Simulation summary

the gas-phase EI fragmentation pathway CCl<sub>2</sub>Br<sub>2</sub> + e⁻ → CCl<sub>2</sub>Br + Br⁺ + 2e⁻ was studied in ωB97M-V//ωB97X-D3(BJ), where its thermochemical threshold energy at 0 K equals 13.91 eV. the gas-phase ion-pair formation e⁻ + RuCpCl(CO) → RuCp(CO)⁺ + Cl⁻ + e⁻ was studied in r²SCAN-D4//ωB97X-D3(BJ) (remark: not checked against measurements), where its thermochemical threshold energy at 0 K equals 7.16 eV. the gas-phase ion-pair formation e⁻ + TMDSO → CH3SiH(O)CH3⁻ + SiHMe2⁺ + e⁻ (parent molecule: 1,1,3,3-tetramethyldisiloxane) was studied in PBE0-D3(BJ)//ωB97X-D3(BJ) (remark: not checked against measurements), where its thermochemical threshold energy at 0 K equals 9.41 eV. the electron-attachment-induced cleavage of vapor-phase SnH<sub>2</sub>Br<sub>2</sub> into neutral SnH<sub>2</sub>Br and the atomic bromine anion was studied in ωB97M-V//ωB97X-D3(BJ) (remark: not checked against measurements), where its thermochemical threshold energy at 0 K equals 0.01 eV. Within B2GP-PLYP-D3(BJ)//ωB97X-D3(BJ), the gas-phase dissociative electron attachment e⁻ + Me2S2 → CH3SSCH2 + H⁻ (parent molecule: dimethyl disulfide) (remark: not checked against measurements) is found to have a thermochemical threshold energy at 0 K of 3.46 eV. the reaction TaF<sub>5</sub>(C<sub>2</sub>H<sub>4</sub>)(g) + e⁻ → TaF<sub>5</sub>⁺(g) + C<sub>2</sub>H<sub>4</sub>(g) + 2e⁻ was studied in ωB97M-V//ωB97X-D3(BJ) (remark: not checked against measurements), where its thermochemical threshold energy at 0 K equals 13.82 eV. the gas-phase dissociative ionization e⁻ + GaH(NMe3) → Ga(NMe3) + H⁺ + 2 e⁻ was studied in CCSD(T)//ωB97X-D3(BJ) (remark: not checked against measurements), where its thermochemical threshold energy at 0 K equals 16.52 eV. Within r²SCAN-D4//ωB97X-D3(BJ), the electron-attachment-induced cleavage of vapor-phase NiHF into neutral NiF and the atomic hydrogen anion (remark: not checked against measurements; an electronic state is unsure) is found to have a thermochemical threshold energy at 0 K of 2.29 eV. the gas-phase dissociative electron attachment e⁻ + MoMeF → MoMe + F⁻ was studied in B2GP-PLYP-D3(BJ)//ωB97X-D3(BJ) (remark: not checked against measurements), where its thermochemical threshold energy at 0 K equals 1.82 eV. Within r²SCAN-D4//ωB97X-D3(BJ), the Cl⁻ + CO⁺ ion-pair channel of gas-phase ClCO under electron impact (remark: not checked against measurements) is found to have a thermochemical threshold energy at 0 K of 11.05 eV. Within B2GP-PLYP-D3(BJ)//ωB97X-D3(BJ), the gas-phase EI fragmentation pathway GeHF<sub>2</sub>Cl + e⁻ → GeHF<sub>2</sub> + Cl⁺ + 2e⁻ (remark: not checked against measurements) is found to have a thermochemical threshold energy at 0 K of 16.97 eV. Within PBE0-D3(BJ)//ωB97X-D3(BJ), the electron-attachment-induced cleavage of vapor-phase SnCl<sub>2</sub>(OH) into neutral SnCl(OH) and the atomic chlorine anion (remark: not checked against measurements) is found to have a thermochemical threshold energy at 0 K of -1.67 eV. the electron-attachment-induced cleavage of vapor-phase Ta(O)H into neutral TaO and the atomic hydrogen anion was studied in PBE0-D3(BJ)//ωB97X-D3(BJ) (remark: not checked against measurements; a ground state's spin is unsure), where its thermochemical threshold energy at 0 K equals 2.08 eV. dissociative electron ionisation of an isolated TaCl<sub>3</sub> molecule into TaCl<sub>2</sub>⁺, atomic chlorine and 2 outgoing electrons was studied in PBE0-D3(BJ)//ωB97X-D3(BJ) (remark: not checked against measurements; a ground state's spin is unsure), where its thermochemical threshold energy at 0 K equals 12.51 eV. the gas-phase dissociative electron attachment e⁻ + P(NMe2)2 → P(NMe2)⁻ + NMe2 was studied in B2GP-PLYP-D3(BJ)//ωB97X-D3(BJ) (remark: not checked against measurements), where its thermochemical threshold energy at 0 K equals 2.17 eV. Within PBE0-D3(BJ)//ωB97X-D3(BJ), the gas-phase EI fragmentation pathway GaFI<sub>2</sub> + e⁻ → GaFI + I⁺ + 2e⁻ (remark: not checked against measurements) is found to have a thermochemical threshold energy at 0 K of 13.18 eV.